DFT results

Task: estimate the PBEsol on HSE06 geometries result for the Cr-Au pair (Crᵢ–Au(Si)) in Si (charge 0, spin 3/2, about C3v symmetry, nucleus: Si with 3 Si at 2.35 to 2.36 Å, 1 Au at 2.50 Å and 1 Cr at 2.69 Å, 2.69 Å from the atom with the most spin, mean of 3 alike) (remark: may be spin-contaminated; sensitive to the k-mesh).
Answer: spin density integrated over the atom's Voronoi cell -0.037 electrons

Task: estimate the r2SCAN+rVV10 result for OH adsorbed on a free monolayer of MoSe2 (coverage 0.66 per nm², intact) (remark: at best metastable, as a reacted form is lower in r2SCAN+rVV10).
Answer: shortest O-Se bond length between adsorbate and surface 2.08 Å and largest change in oxygen-hydrogen bond length on adsorption -0.004 Å

Task: estimate the r2SCAN+rVV10 result for zinc blende Zn0.67Mg0.33O with Ca on 8.33% of the cation sites (stress-free, one quasi-random Zn28Mg16Ca4O48 cell).
Answer: mean Bader net atomic charge on zinc 1.26 e, mean Bader net atomic charge on magnesium 1.73 e, mean Bader net atomic charge on calcium 1.52 e and mean Bader net atomic charge on oxygen -1.44 e

Task: estimate the RPBE ΔSCF on r2SCAN+rVV10 geometries result for an Al atom (in C2H6Al; bonded to 2 C, and to 3 Ag of the surface) of the adsorbed product of the step AlMe3 → AlMe2* + Me* on pristine silver (111) substrate (coverage 0.87 per nm²) (remark: not checked against measurements; the product may have lower forms).
Answer: core-level Al 2p3/2 binding-energy shift (relative to Al bonded to 3 C in gaseous AlMe3, after adding the adsorbate-free surface's work function) -2.23 eV